Calculations on a Ga atom (neighbours O at 1.81, 1.84, 1.86 and 1.87 Å; nearest metal Ga at 2.93 Å; 7.22 Å from the defect) at an O vacancy holding one H (charge 0; as H on metal; the missing O was bonded to 4 Ga; nearest metals Ga at 1.7 Å, Ga at 2.0 Å, Ga at 2.1 Å, Ga at 2.1 Å and Ga at 3.3 Å) in non-crystalline In-Ga oxide of metal composition In:Ga = 1:2 with LAK on r2SCAN geometries (remark: a learned potential made the glass; this form is never the stable one in HSE06) yield a s-projected atomic spin population (PAW sphere) of 0.003 electrons, an on-site p spin magnetisation within the PAW radius of 0.003 electrons and a d-orbital spin population in the atom's PAW sphere of 0.001 electrons.

Calculations on gaseous GeHMe2Cl (name: chlorodimethylgermane) with G0W0@ωB97X-D3(BJ)//ωB97X-D3(BJ) yield an electron binding energy of occupied level 7, numbered downward from the highest with degenerate levels taken together of 17.4 eV.

With r2SCAN+rVV10//rev-vdW-DF2, we obtain for the reaction cyclo[C(CH2CH3)(SiH)CHCHCHCH]* → (EtCp)* + SiH* on Co/Si-terminated CoSi2(110) (remark: the same calculation in rev-vdW-DF2 missed its lab check) an activation energy from the adsorbed reactant of 0.53 eV.

Calculations on a C atom (bonded to 3 H and N; one of 4 alike) of intact adsorbed Hf(NEtMe)4 on clean (100) surface of TiN (areal coverage of 0.56 per square nanometer) with r2SCAN on r2SCAN+rVV10 geometries (remark: the hole is probably overscreened in this small cell) yield a Q_Bader of C (final state, incl. core-hole charge) of -0.83 e and a screening electrons gained by the adsorbate with the core hole (Bader count, which overstates charge transfer) of 0.53.